Calculated properties

Task: estimate the harmonic transition-state theory on optB88-vdW//rev-vdW-DF2 result for the decomposition of adsorbed SiH3CH3 to adsorbed SiH2CH3 and adsorbed H on silicon-terminated C54 TiSi2(111) with 8.8 preadsorbed bromine atoms per square nanometer (1.36 nm² cell) (remark: the same calculation in rev-vdW-DF2 missed its lab check on clean surfaces' barriers; the layer has a lower arrangement that the search missed; the surface itself rearranges; the search may have missed a lower arrangement of the layer; may include a further rebuilding of the surface; the layer is metastable).
Answer: log10 of the reactive sticking coefficient at 300 °C, neglecting site blocking by the layer -9.8

Task: estimate the harmonic transition-state theory on RPBE//rev-vdW-DF2 result for H loss from adsorbed CH3CH(CH3)OH to give CH3C(CH3)OH* and H* on Ir(111) after preadsorption of 1.9 C5H5 per nm² (1.61 nm² cell) (remark: the layer has a lower arrangement that the search missed; any barrier to entering the layer is left out; may be too fast, as any rise to the separated fragments isn't counted).
Answer: log10 of the reactive sticking coefficient at 300 °C, neglecting site blocking by the layer -15.2

Task: estimate the harmonic transition-state theory on r2SCAN+rVV10//rev-vdW-DF2 result for the reaction Ru(C6H6)(chd)* → Ru(cyclo[CCHCHCHCHCH])(chd)* + H* on Ru(10-15) precovered with 1.2 chd per nm² (1.69 nm² cell, chd: 1,3-cyclohexadiene) (remark: the same calculation in rev-vdW-DF2 missed its lab check on clean surfaces' barriers; may be too fast, as any rise to the separated fragments isn't counted).
Answer: log10 of the reactive sticking coefficient at 300 °C, neglecting site blocking by the layer 0.0

Task: estimate the harmonic transition-state theory on rev-vdW-DF2 result for the reaction MoH2(EtCp)2* → MoH(EtCp)2* + H* on Mo(110) precovered with 1.7 (EtCp) per nm² (1.75 nm² cell) (remark: this method missed its lab check on clean surfaces' barriers; may be too fast, as any rise to the separated fragments isn't counted).
Answer: log10 of the reactive sticking coefficient at 300 °C, neglecting site blocking by the layer 0.0

Task: estimate the harmonic transition-state theory on rev-vdW-DF2 result for HCHO* → HCO* + H* on Rh(111) precovered with 6.0 Cl/nm² (1.01 nm² cell) (remark: this method missed its lab check on clean surfaces' barriers; any barrier to entering the layer is left out).
Answer: log10 of the reactive sticking coefficient at 300 °C, neglecting site blocking by the layer -0.2

Q: What does harmonic transition-state theory on r2SCAN+rVV10//rev-vdW-DF2 give for the reaction Ni(CH2CHCH2)(Cp)* → Ni(cyclo[CCHCHCHCH])(CH2CHCH2)* + H* on Al/Ni-terminated NiAl(110) precovered with 22.4 Ni per nm² (0.94 nm² cell) (remark: the same calculation in rev-vdW-DF2 missed its lab check on clean surfaces' barriers; the barrier may be too high, as the path starts above the reactants' lowest state; may include the slab's own magnetism; only an estimate, as no saddle converged; may be too fast, as any rise to the separated fragments isn't counted)?
A: The log₁₀ of the surface reaction probability per collision from the gas phase at 300 °C is 0.0.

Q: What does harmonic transition-state theory on rev-vdW-DF2 give for the reaction AlH3(N(CH3)3)* → AlH2(N(CH3)3)* + H* on Al-terminated θ-CuAl2(001) precovered with 6.2 I per nm² (1.46 nm² cell) (remark: this method missed its lab check on clean surfaces' barriers; any barrier to entering the layer is left out; may be too fast, as any rise to the separated fragments isn't counted)?
A: The log10 of the reactive sticking coefficient at 300 °C, neglecting site blocking by the layer is -2.3.

Task: estimate the harmonic transition-state theory on optB88-vdW//rev-vdW-DF2 result for the transfer of one chlorine atom from SiHCl3* to the surface, leaving SiHCl2*, on NiSi(111) (Ni/Si-terminated, 1.7 preadsorbed CH2CHCH2/nm²) (1.16 nm² cell) (remark: the same calculation in rev-vdW-DF2 missed its lab check on clean surfaces' barriers; any barrier to entering the layer is left out; the saddle is mainly another motion than the bond's breaking).
Answer: log10 of the reactive sticking coefficient at 300 °C, neglecting site blocking by the layer -2.0